First-principles data

CH3C(CH3)NCCH2 adsorbed on Si-terminated CoSi2(111) | rev-vdW-DF2 (remark: this method missed its lab check) | formation energy (against CH4(g), NH3(g) and H2(g)) 4.64 eV
amorphous Ta₂O₅ with 4.7 OH per 100 Å² of surface, reaction [C6H5N]H* + Hf(NMe2)4 → [C6H5N]Hf(NMe2)3* + HNMe2 (Hf(NMe2)4 = tetrakis(dimethylamido)hafnium) at a full inhibitor layer of aniline (bound by aniline + OH* → C6H6N* + H2O; 3.9 per nm²), lateral cell area 1.27 nm², under 10 Pa of gas | transition-state theory on rev-vdW-DF2//r2SCAN+rVV10 (remark: not checked against measurements; from a constrained structure, not a true saddle; one patch of a glass that a learned potential made; the slab has a lower form; with estimated vibrations) | Arrhenius activation energy of the reaction from the adsorbed state (250 °C) 1.80 eV | log10 of the rate constant of the reaction from the adsorbed state in s⁻¹ (250 °C) -8.8 | log10 of the reaction probability per collision (250 °C) -22.7